Calculations on the SiH2I2* → SiH2I* + I* step on Si-terminated t-WSi2(112) at a CH3 precoverage of 4.8 nm⁻² (A = 1.24 nm²) with r2SCAN+rVV10//rev-vdW-DF2 (remark: the same calculation in rev-vdW-DF2 missed its lab check on clean surfaces' barriers; the surface itself rearranges; the barrier may be too high, as the path starts above the reactants' lowest state; the layer rearranges into a higher form than its reference, and a lower one may exist) yield an activation barrier for the back reaction starting from separately adsorbed products of 1.58 eV.

Calculations on the band of the Si-O stretch of OH bonded to Si (mixed with the bend of OH bonded to Si; motion of the slab's own bonds; the higher in wavenumber of 2 such; one mode per cell) at the reacting site after the step O-H* + SiCl4 → O-SiCl3* + HCl on amorphous SiO2 with 4.1 OH/nm² (simulation cell of 1.5 nm²) with rev-vdW-DF2 (remark: one small patch, and a learned potential made the glass; the product may have lower forms) yield a mean bond length ⟨r⟩ of the stretching bonds of 1.644 Å.

With rev-vdW-DF2, we obtain for the band of the Ga-O stretch of OH bonded to Ga (the lower in wavenumber of 2 such; one mode per cell) at the reacting site after the step O-H* + AlMe3 → O-AlMe2* + CH4 on amorphous InGaZnO4 with 6.9 OH/nm² (simulation cell of 1.2 nm²) (remark: such values missed their lab check in r2SCAN+rVV10; one small patch, and a learned potential made the glass; the product may have lower forms) a band position (harmonic approximation) of 584 cm^-1.

Calculations on HCOOH* → CHOH* + O* on Ru(0001) at an hfac precoverage of 1.3 nm⁻² (1.59 nm² cell, hfac: hexafluoroacetylacetonate) with RPBE//rev-vdW-DF2 (remark: an adsorbed state may be short-lived) yield an activation energy from the adsorbed reactant of 1.08 eV.

With rev-vdW-DF2, we obtain for the surface reaction CH3CH2I_ads → CH2CH2I_ads + H_ads on Ir(111) with 11.6 × 10¹⁴ cm⁻² of preadsorbed F (A = 1.03 nm²) (remark: this method missed its lab check on clean surfaces' barriers; any barrier to entering the layer is left out) a transition-state energy referenced to the vapour-phase reactant of -1.41 eV.

Calculations on SiH2I2* on Ni/Si-terminated NiSi(111) precovered with 6.9 Cl*/nm² (A = 1.16 nm²) with rev-vdW-DF2 (remark: this method missed its lab check on clean surfaces; it may split as it lands) yield a ΔE_ads (negative for stable adsorption) of -0.47 eV.

With rev-vdW-DF2, we obtain for the reaction MoO(acac)2* → Mo(acac)2* + O* on Mo(111) (acac: acetylacetonate) a transition-state Mo–O bond length for the bond being broken of 2.71 Å, a magnitude of the imaginary frequency at the transition state in the rigid-slab approximation of 167 cm^-1, a net adsorbate charge at the transition state from Bader analysis of -3.11 e and a change in forward activation energy on including zero-point energy of -0.04 eV.

With PBEsol ΔSCF on r2SCAN geometries, we obtain for Fe at an interstitial site in 4H-SiC (4H polytype, charge +2, atom: Fe with 6 Si at 2.11 to 2.62 Å and 6 C at 2.13 to 2.18 Å, part of the defect) (remark: such values missed their lab check, which had only other elements; less sure, as charge may have moved towards the hole) a Fe 2p XPS chemical shift vs. interstitial Fe (q = -2) of 4.27 eV.

Calculations on a Si dangling bond (Si_3≡Si•) with added Cl near the HfSiO4/Si(001) interface (in the silicon, 0.7 Å away from interface 1 with HfSiO4, top (001) face) with r2SCAN (remark: one site in one model; shallow levels aren't counted; a lower structure may be missing) yield a stable charge state throughout the Si band gap of 0.00 e.

Calculations on Re on C's site in C (Fd-3m) (net spin 1 μB at charge 0 and 0 μB at charge -1) with r2SCAN (remark: this method missed its lab check) yield a (1−/0) level relative to the valence band maximum of 2.66 eV and a (1−/0) level's depth below the conduction band minimum of 1.69 eV.

With r2SCAN, we obtain for a Zn atom (bonded to 4 O at 1.89 to 2.15 Å) in amorphous In-Ga-Zn-O (In:Ga:Zn = 5:1:3) (undefected host, quenched structure no. 6) (remark: such values missed their lab check; a learned potential made the glass) an electric quadrupole interaction constant C_Q(⁶⁷Zn) of -24.4 MHz and an asymmetry parameter η of the electric field gradient tensor of 0.81.

With r2SCAN, we obtain for vacancy-assisted W migration in V2AlC (P63/mmc) (on the Al sublattice, in a pair with one Al vacancy) a W magnetic moment in the lowest-energy configuration of 0 μ_B, a ground-state relaxation volume of -0.2 Å3, a d_min(W-V) in the lowest-energy configuration of 2.71 Å and a d_min(W-Al) in the lowest-energy configuration of 2.85 Å.

Calculations on SiH3SiH2SiH2 on Si-terminated tetragonal MoSi2(112) with 5.6 preadsorbed I atoms per nm² (A = 1.24 nm²) with optB88-vdW//rev-vdW-DF2 (remark: the same calculation in rev-vdW-DF2 missed its lab check on clean surfaces; the surface itself rearranges; the layer rearranges into a higher form than its reference, and a lower one may exist; the search may have missed a lower arrangement of the layer) yield an E_form using SiH4 gas and H2 gas as references of -0.14 eV and an E_ads − E_ads(clean surface), positive if weaker of 0.91 eV.

With ωB97X-D3(BJ), we obtain for gaseous NbCl5(thf)⁻ (doublet, anion of: pentachloro(tetrahydrofuran)niobium) a smallest niobium–chlorine internuclear separation (central atom to ligand) of 2.342 Å, a center-to-ligand d_max(Nb–Cl) of 2.410 Å, an internuclear separation R(Nb–O) of 2.232 Å, a Cl-Nb-Cl bond angle (min.) of 89 degrees, a widest angle at niobium between two Nb–Cl bonds of 173 degrees and a smallest angle between Nb–Cl and Nb–O bonds at the same Nb atom of 83 degrees.

Calculations on the band of the O-H stretch of weakly hydrogen-bonded OH bonded to Al (one mode per cell) at the reacting site after the step O-H* + MoO2Cl2 → O-MoO2Cl* + HCl on AlN(10-10), with one OH on each top Al and one H on each top N (0.9 nm² cell) with PBEsol (remark: not checked against measurements; the product may have lower forms) yield an infrared band strength per cell for out-of-plane polarisation of 16 km/mol.

With ωB97M-V//ωB97X-D3(BJ), we obtain for gaseous SeMe(NEt2) (name: (diethylamido)(methyl)selenium) a Se 4p AO contribution to the ionized MO (vertical ionization) of 90 %, a H 1s AO contribution to the ionized MO (vertical ionization) of 4 % and a hole-orbital RMS radius (vertical ionisation) of 1.6 Å.

Calculations on an O atom (bonded to 2 Ga at 1.81 to 1.85 Å and 2 Zn at 2.18 to 2.27 Å; 3.3 Å from the defect's centre; 3.5 Å into the amorphous InGaZnO4 from the interface) at an O vacancy with added Cl (charge +1; 2.5 Å into the amorphous InGaZnO4 from the interface) in a stack of amorphous SiO2 on amorphous InGaZnO4 with HSE06 (remark: one small model of the interface; includes a wider rearrangement of the stack) yield a q_IAO(O) in the ground state of -0.92 e.

With vdW-DF2, we obtain for BCl3 on an otherwise clean Ni(100) surface (adsorbed without dissociation, 1.04/nm²) (remark: at best metastable, as a reacted form is lower in r2SCAN+rVV10) a shortest bond from adsorbate B to surface Ni of 2.16 Å.

Calculations on the Ga–Cl complex (Ga(Al)–Cl(O)) in alpha-Al2O3 (R-3c) (charge +2, spin 1/2, about C1 symmetry, nucleus: Ga with 4 O at 1.80 to 2.11 Å and 1 Cl at 2.33 Å, part of the defect, 2.63 Å from the atom with the most spin) with HSE06 yield a ⁶⁹Ga quadrupolar coupling constant CQ of 47.2 MHz, a ηQ of 0.58, an atomic spin population (Voronoi partitioning) of 0.000 electrons, an integrated s spin density inside the atomic PAW sphere of -0.001 electrons, a net p-electron spin within the atom's projector augmented-wave sphere of -0.002 electrons and an integrated d spin density inside the atomic PAW sphere of 0.002 electrons.

Calculations on one He atom in a-SiOₓ (x = 1.5, Si44O66 model) (at rest in the lowest-energy site of one cell, centered 3.02 Å from the nearest atom of the pristine glass, shortest contact He–O 3.03 Å) with r2SCAN+rVV10 (remark: the glass is a bond-switching model) yield a guest harm. vib. freq. (highest, glass fixed) of 140 cm^-1, a harmonic vibrational frequency of the guest's 2nd highest mode with the glass atoms frozen of 100 cm^-1 and a harmonic vibrational frequency of the guest's 3rd highest mode with the glass atoms frozen of 80 cm^-1.

With harmonic transition-state theory on r2SCAN+rVV10//rev-vdW-DF2, we obtain for the reaction Co(Me-amd)2* → Co(CH3NC(CH2)NCH3)(Me-amd)* + H* on Si-terminated CoSi2(111) precovered with 5.4 CH3 per nm² (1.49 nm² cell, Me-amd: N,N'-dimethylacetamidinate) (remark: the same calculation in rev-vdW-DF2 missed its lab check on clean surfaces' barriers; the surface itself rearranges; may be too fast, as any rise to the separated fragments isn't counted; may be bound too weakly, as this method favours another spin) a common logarithm of the reaction probability per surface collision from the gas phase at 300 °C, layer blocking not included of -1.5.

With r2SCAN+rVV10, we obtain for (001)-oriented polar orthorhombic ZrO2 (space group Pca2_1) between short-circuited titanium-terminated TiN(111) electrodes (8 cation planes thick, rock-salt TiN strained to fit the film, abrupt single-domain model, polarization counted from cubic fluorite, with 1/2 O added for each outermost cation at its top interface, polarized away from the top interface) (remark: the same calculation in HSE06 missed its lab check; a band edge is near the Fermi level in r2SCAN+rVV10, so carriers may spill into the film; electrons in the film probably pin an interface's barrier) an electron injection barrier at the electrode from which the polarization points away of 0.56 eV, an EC − EF at the interface that the polarisation points towards of 0.24 eV, a hole SBH at the interface on the tail side of the polarization vector of 3.86 eV and a depth of the valence-band maximum below the electrode Fermi level (P toward the interface) of 4.19 eV.

With r2SCAN, we obtain for monoclinic (P21/c) HfO2 with Y on 9.38% of the cation sites and V on 9.38% of the cation sites (stress-free, one quasi-random Hf26Y3V3O64 cell) (remark: not checked against measurements) a shortest pseudocubic lattice parameter of 5.114 Å, a middle pseudocubic lattice parameter of 5.151 Å and a longest pseudocubic lattice parameter of 5.355 Å.

Calculations on a surface Zn atom (bonded to O and 2 F, and to F of the adsorbate; 1.2 Å below the adsorbate-free surface's top heavy atom) beside intact adsorbed MoF6 on fluorinated wurtzite ZnO(10-10) slab, 11.9 F per nm² (adsorbate coverage of 0.75 per nm²) with r2SCAN ΔSCF on r2SCAN+rVV10 geometries (remark: its lab check passed, but had no case like this; the surface is metastable, as it has a lower form; partly dissociated, with a bond stretched by over 18%; its calibration, in a metal, may not carry over; at best metastable, as a reacted form is lower; a bond of the surface opens) yield an EB(Zn 2p3/2) (adsorbate-free surface E_vac = 0, calibrated to one experimental line) of 1028.34 eV.